DFT results

DFT-r2SCAN run on CaMg2Zn (space group No. 63) finished: electron occupation of the 3d subshell per zinc atom = 10, EF-referenced center of mass of the occupied Zn 3d partial DOS = -7.42 eV
r²SCAN+rVV10 run on SrCaRhZn (space group No. 160) finished: electron occupation of the 4d subshell per rhodium atom = 9.0, EF-referenced center of mass of the occupied Rh 4d partial DOS = -1.98 eV, electron occupation of the 3d subshell per zinc atom = 10, EF-referenced center of mass of the occupied Zn 3d partial DOS = -7.23 eV
DFT-r2SCAN run on La3Ni2Ge7 (space group No. 65) finished: electron occupation of the 5d subshell per lanthanum atom = 2.3, EF-referenced center of mass of the occupied La 5d partial DOS = -2.92 eV, electron occupation of the 4f subshell per lanthanum atom = 0.2, EF-referenced center of mass of the occupied La 4f partial DOS = -1.64 eV, electron occupation of the 3d subshell per nickel atom = 8.9, EF-referenced center of mass of the occupied Ni 3d partial DOS = -2.30 eV
DFT-r2SCAN run on AlSb2O6 (space group No. 150) finished: electron occupation of the 2p subshell per oxygen atom = 5.0, EF-referenced center of mass of the occupied O 2p partial DOS = -5.32 eV